Computed values

Pd4Mg2ScCa [R-3m] was studied in r²SCAN, where its CIE 1976 lightness equals 78, its redness (a*) equals -1, its b* (CIELAB color) equals 6 and its C* equals 6.